Calculated properties

DFT-r2SCAN predicts that CaMgF4 [Cmc21] has a modulus of rigidity of 30.8 GPa and an elastic modulus (E) of 81.6 GPa. PBEsol, harmonic predicts that rocksalt SnAs [Fm-3m] has a lowest zone-centre optic phonon wavenumber calculated with PBEsol (negative when imaginary) of 97 1/cm, a PBEsol wavenumber of the highest mode at q = 0 with no LO-TO correction of 97 1/cm, a lowest cell-doubling zone-boundary phonon frequency from PBEsol (imaginary frequencies given as negative) of 43 1/cm, a PBEsol frequency of the most unstable phonon mode (negative, or 0 if no mode is unstable) of 0 1/cm, a maximum phonon frequency (PBEsol) of 163 1/cm and a ⟨ωph⟩ from PBEsol of 111 1/cm.